orthorhombic Fe3Al2B2 (Cmmm), (100) slab, 7.2 Å film
functional: DFT-PBEsol
magnetic moment: 0.46 μB per atom

orthorhombic Ru2Co2NiAl5 (Amm2), (010) slab, 6.1 Å film
functional: DFT-r2SCAN
magnetic moment: 0.25 μB per atom

tetragonal AmOCl (P4/nmm)
functional: HSEsol
magnetic moment: 2.00 μB per atom

tetragonal MgMnAu2 (P4/mmm)
functional: DFT-HSE06
magnetic moment: 1.13 μB per atom

FeCo4Ge, slab cut parallel to the (100) plane, about 15 Å thick (on the ordered crystal's own axes), with Pt for the outermost Co
functional: DFT-r2SCAN
magnetic moment: 1.32 μB per atom

tetragonal Heusler FeRh2Sn, (100) slab, 8.2 Å film
functional: HSE03
magnetic moment: 1.11 μB per atom

monoclinic V3Se4 (C2/m)
functional: DFT-r2SCAN
remark: doubtful
magnetic moment: 0.30 μB per atom

tetragonal PrZnSbO (P4/nmm)
functional: MS1
magnetic moment: 0.51 μB per atom

MnRhNiGa (F-43m)
functional: DFT-r2SCAN
magnetic moment: 1.25 μB per atom

monoclinic Rb4NiO4 (C2/m), (010) slab, 12.7 Å film
functional: DFT-r2SCAN
magnetic moment: 0.22 μB per atom

tetragonal CaLaCo4P4 (P4/mmm), (101) slab, 14.2 Å film
functional: rMS-RPBEl
magnetic moment: 0.14 μB per atom

cubic MnRuRhGe (F-43m)
functional: AM05
magnetic moment: 1.01 μB per atom

V2CdCl6 (C2/m), sheet, 2 layers
functional: r²SCAN+rVV10
remark: not the ground state
magnetic moment: 0.67 μB per atom

hexagonal MgMn5Se6 (P-62m)
functional: DFT-PBEsol
magnetic moment: 2.01 μB per atom

orthorhombic MnAl (Pmma)
functional: PBEsol+SOC
magnetic moment: 1.12 μB per atom

L12 Co3Pd
functional: v2-sregTM
magnetic moment: 1.42 μB per atom